Calculated properties

According to rSCAN, a (010) film of InGaN₂ (about 12 Å thick (on the ordered crystal's own axes), with Sc for the outermost In) has an IP of 3.69 eV.
At the WC level, the θ-Al₂O₃(100) surface (17.4 Å film) shows an IP of 6.96 eV.
At the rev-vdW-DF2 level, the (10-10) surface of Sc2GaN3 (space group P-3m1) (10.8 Å film) shows an IP of 4.58 eV.
At the HSE06@PBE level, the GaNbO₄(010) surface (space group Cmmm) (6.7 Å film) shows an IP of 8.48 eV.